With HSE06, we obtain for rhombohedral TaNb2WC4 in R3m (R3m order with 10% unlike pairs) a density of states within about 0.4 eV of the Fermi level of 0.309 states/eV per atom.

With r2SCAN-L, we obtain for orthorhombic PuSi in Pnma a density of states within about 0.4 eV of the Fermi level of 1.570 states/eV per atom, a spin polarisation near the Fermi level of 67.57 % and a largest spin moment on one atom of 5.246 μB.

Calculations on monoclinic Au8Zn2Cd in C2/m with r2SCAN+SOC yield a density of states within about 0.4 eV of the Fermi level of 0.255 states/eV per atom.

Calculations on hexagonal ZrMn6GaSi5 in P-6m2 with HISS yield a density of states within about 0.4 eV of the Fermi level of 0.286 states/eV per atom, a spin polarisation near the Fermi level of -24.95 % and a largest spin moment on one atom of 2.811 μB.

Calculations on triclinic Nb3VAu2 in P-1 with r2SCAN+rVV10 yield a density of states within about 0.4 eV of the Fermi level of 0.670 states/eV per atom and an energy relative to the Amm2 order of 2.590 meV/atom.

Calculations on monoclinic Ta4Co3Ir3Al6 in C2 with MS-B86bl yield a density of states within about 0.4 eV of the Fermi level of 0.627 states/eV per atom, a spin polarisation near the Fermi level of -9.72 % and a largest spin moment on one atom of 1.521 μB.

Calculations on monoclinic Pt2BiSbAs2 in P21 with GGA-PBEsol yield a density of states within about 0.4 eV of the Fermi level of 0.194 states/eV per atom.

With N12, we obtain for monoclinic Pt3AgAu in Cm (R3m order) a density of states within about 0.4 eV of the Fermi level of 0.903 states/eV per atom.

With r²SCAN, we obtain for monoclinic Ti5Co2 in C2/c (+1% uniaxial strain along [010]) (remark: doubtful: the average over energy may be far from the value at the Fermi level itself, and can even change the other way) a density of states within about 0.4 eV of the Fermi level of 0.882 states/eV per atom.

Calculations on tetragonal Ga7N5P2 in I-4m2 (+2% uniaxial strain along [001]) with r²SCAN yield a density of states within about 0.4 eV of the Fermi level of 0.064 states/eV per atom, an energy relative to the unstrained cell of 2.223 meV/atom and a uniaxial stress, positive in tension of 2.765 GPa.

With r²SCAN, we obtain for tetragonal AgIn5 in I4/mcm (at 1 GPa) (remark: doubtful) a density of states within about 0.4 eV of the Fermi level of 0.345 states/eV per atom.

With WC, we obtain for Re3MoO12 in Pmmm a density of states within about 0.4 eV of the Fermi level of 0.190 states/eV per atom.

With GGA-PBEsol, we obtain for monoclinic MnNi10 in C2/m (+2.4% uniaxial strain along [010]) a density of states within about 0.4 eV of the Fermi level of 1.441 states/eV per atom, a spin polarisation near the Fermi level of -40.47 %, a largest spin moment on one atom of 3.055 μB, an energy relative to the unstrained cell of 3.250 meV/atom and a uniaxial stress, positive in tension of 4.223 GPa.

With GGA-PBEsol, we obtain for tetragonal Hf6Zn4InPb in I4/mmm (+1% biaxial strain in the (001) plane) a density of states within about 0.4 eV of the Fermi level of 0.745 states/eV per atom, an energy relative to the unstrained cell of 1.555 meV/atom and a mean in-plane stress, positive in tension of 1.253 GPa.

Calculations on MnFe3Ni12 in P4/mmm (+1% uniaxial strain along [110], other dimensions held) with HSE06 yield a density of states within about 0.4 eV of the Fermi level of 0.169 states/eV per atom, a spin polarisation near the Fermi level of 17.97 % and a largest spin moment on one atom of 3.889 μB.

With r2SCAN+SOC, we obtain for rhombohedral Ga7P2Bi4Sb in R3m a density of states within about 0.4 eV of the Fermi level of 0.098 states/eV per atom.